1. hcp copper, 6 GPa: DFT (PBEsol) DOS near E_F (about ±0.2 eV) 0.316 states/eV per atom
2. FeCoB (space group Fmmm): DFT (PBE) DOS near E_F (about ±0.2 eV) 0.692 states/eV per atom, spin polarization near the Fermi level -23.34 %, maximum local spin moment 1.983 Bohr magnetons